First-principles data

1. hydroxylated α-cristobalite SiO2(101) (single silanols, 4.9 OH/nm²), reaction O-H* + SiMe2(OMe)2 → O-SiMe2(OMe)* + MeOH (first ligand exchange), 1.63 nm² cell: r2SCAN+rVV10 zero-point energy correction to the activation barrier from the adsorbed state -0.13 eV, zero-point correction to ETS − E(separated reactants) -0.12 eV, ΔZPE of adsorption prior to reaction 0.01 eV, reaction zero-point energy change ΔZPE (infinitely separated reactants to infinitely separated products) 0.01 eV
2. clean β-Mo2N(001) surface, etch step HF(g) → F (on 1 Mo) + H (on 1 N) (HF splitting its H-F bond, starting over Mo and N), 1.44 nm² cell: r2SCAN+rVV10 (remark: its electronic state is in doubt; r2SCAN+rVV10's magnetism here may be an artefact; the surface is metastable, as it has a lower form) zero-point correction to the activation barrier from the adsorbed state -0.09 eV, zero-point contribution to the energy of the transition state above the separated reactants -0.04 eV, ΔZPE_ads (before reaction) 0.05 eV, zero-point contribution to the reaction energy, referenced to the separated reactants and taken to the product 0.11 eV
3. bare (0001) surface of α-Al2O3, ligand transfer O* + Hacnac → O-H* + acnac* (acnac = 4-iminopent-2-en-2-olate), which hands acnac to a top Al atom (originally bonded to 3 O), 1.37 nm² cell: r2SCAN+rVV10 zero-point correction to the activation barrier from the adsorbed state -0.16 eV, zero-point contribution to the energy of the transition state above the separated reactants -0.10 eV, ΔZPE_ads (before reaction) 0.06 eV, zero-point contribution to the reaction energy, referenced to the separated reactants and taken to the product 0.04 eV
4. amorphous Si3N4 with NH2 and NH surface densities of 4.3 and 4.3 nm⁻², etch step (*N)2(*NH)Si(OH) + H2O(g) → (*N)(*NH)Si(OH)2 + *NH (H2O breaking the Si-N back bond (to *N)), at the Si that starts bonded to O at 1.64, N at 1.71, N at 1.79 and N at 1.86 Å, whose 1.86 Å bond breaks, 1.16 nm² cell: r2SCAN+rVV10 (remark: one patch of a glass that a learned potential made; one site of one small amorphous model; the surface is metastable, as it has a lower form) ZPE correction to the activation energy from the adsorbed state 0.00 eV, zero-point energy difference, transition state minus isolated reactants 0.10 eV, zero-point vibrational energy (ZPVE) correction to the pre-reaction adsorption energy 0.1 eV
5. hydroxylated monoclinic HfO2 (-111) with terminal OH, bridging OH and H2O densities of 2.3, 2.3 and 2.3 nm⁻² respectively, reaction O-H* + GaMe3 → O-GaMe2* + CH4 (first ligand exchange), 1.31 nm² cell: r2SCAN+rVV10 (remark: other bonds change too) zero-point energy correction to the activation energy from the adsorbed state -0.13 eV, zero-point vibrational energy (ZPVE) correction to the adsorption energy of the reactant before it reacts 0.05 eV
6. bare Si(100), with buckled dimers (p(2×2)), reaction Si(OEt)4 → Si(OEt)3* + OEt* (dissociative adsorption), 1.18 nm² cell: r2SCAN+rVV10 zero-point energy correction to the activation barrier from the adsorbed state 0.00 eV, zero-point correction to ETS − E(separated reactants) -0.01 eV, ΔZPE of adsorption prior to reaction 0.00 eV, zero-point correction to the energy of reaction, from isolated reactants to the product 0.00 eV
7. Si0.5Ge0.5(100)-(2×1) slab whose dimer atoms each carry one H, reaction Si-H* + ZrCp(NMe2)3 → Si-Zr(C5H5)(NMe2)2* + HNMe2 (ligand exchange on a hydrogen-ended surface), 1.22 nm² cell: r2SCAN+rVV10 (remark: one random arrangement of the alloy) zero-point energy correction to the activation energy from the adsorbed state -0.03 eV, zero-point vibrational contribution to the energy of the activated complex, relative to the separated reactants -0.02 eV, zero-point vibrational energy (ZPVE) correction to the adsorption energy of the reactant before it reacts 0.01 eV, change in the reaction energy on including ZPE, for separated reactants going to separated products 0.11 eV
8. bare InP(110), etch step SF6(g) → 2 F (each on 1 In) + SF4 (near the surface, with no covalent bond to it) (SF6 breaking its S-F bond), 1.47 nm² cell: r2SCAN+rVV10 zero-point correction to the activation barrier from the adsorbed state -0.14 eV, zero-point contribution to the energy of the transition state above the separated reactants -0.13 eV, ΔZPE_ads (before reaction) 0.01 eV
9. otherwise H-covered 3C-SiC(001)-2×1, reaction SiH3CH3(g) → SiH2CH3* + H* (dissociative adsorption) at the two atoms of one dimer (bare Si and bare Si), 1.52 nm² cell: r2SCAN+rVV10 zero-point energy correction to the activation energy from the adsorbed state -0.04 eV, zero-point vibrational contribution to the energy of the activated complex, relative to the separated reactants 0.02 eV, zero-point vibrational energy (ZPVE) correction to the adsorption energy of the reactant before it reacts 0.06 eV, ΔE_ZPE of the product state, referenced to the separated reactants 0.10 eV
10. surface-chlorinated rutile-type TiO2(110) with Cl areal densities of 2.6 nm⁻² (terminal) and 2.6 nm⁻² (bridging), etch step *TiCl2 + HCl(g) → *TiCl2-Cl + H (on 1 O), where Cl is shared with Ti (HCl splitting its H-Cl bond), at a site where one Ti atom starts bonded to O at 1.83, O at 1.84, O at 1.96, O at 2.01, Cl at 2.47, Cl at 2.50 Å, 1.15 nm² cell: r2SCAN+rVV10 (remark: includes the strain of a crowded layer; sensitive to the slab's thickness; the saddle covers only a later part of the step) zero-point correction to the activation barrier from the adsorbed state 0.00 eV, zero-point contribution to the energy of the transition state above the separated reactants 0.04 eV
11. (110) face of GaP, otherwise bare, reaction SH* → S* + H* (decomposition of an adsorbed fragment; the group's H moves to a surface P atom that is three or more bonds from its site, and its S atom bonds to a surface Ga atom that is two bonds from its site) at two bonded surface atoms (Ga-SH and P-H), 1.25 nm² cell: r2SCAN+rVV10 zero-point correction to the activation barrier (from the start of the path) -0.05 eV, zero-point correction to the reaction energy 0.00 eV
12. bare GaAs(110), reaction TiCl4 → TiCl3* + Cl* (dissociative adsorption), 1.35 nm² cell: r2SCAN+rVV10 zero-point energy correction to the activation energy from the adsorbed state 0.00 eV, zero-point vibrational contribution to the energy of the activated complex, relative to the separated reactants 0.01 eV, zero-point vibrational energy (ZPVE) correction to the adsorption energy of the reactant before it reacts 0.01 eV, ΔE_ZPE of the product state, referenced to the separated reactants 0.01 eV